First-principles data

LAK on r²SCAN geometries gives an O atom (neighbours Zn at 1.94 Å (which has 5 O), Zn at 2.00 Å (4 O), In at 2.06 Å (5 O), Zn at 2.20 Å (6 O); 3.27 Å from the defect) at an O vacancy holding one H (charge -1; as H on metal; the missing O was bonded to 3 In and 1 Ga; nearest metals In at 2.1 Å, In at 2.3 Å, Ga at 2.4 Å, In at 2.6 Å and Ga at 3.7 Å) in amorphous InGaZnO4 (a-InGaZnO4) (remark: such values missed their lab check; a learned potential made the glass; metals trap two of the electrons, and in HSE06 such forms are almost never as stable as charge +1) a ¹⁷O quadrupolar coupling constant C_Q of -3.32 MHz and an asymmetry η_Q of the quadrupole coupling tensor of 0.63.